Computed values

compound, symmetry, method, remark, energy of mixing from Mg3NiO4 and Zn3NiO4 in the Cmmm structure [meV/atom]
orthorhombic Mg2ZnNiO4, Cmmm, vdW-DF-cx+U+SOC, not the ground state; doubtful: it includes the strain energy of another functional's geometry, -10.84